Computed values

formula	symmetry	functional	electronic DOS in a window of about ±0.4 eV centered on the Fermi energy [states/eV per atom]
Ga5Al3N6P2	Cm	HISS	0.001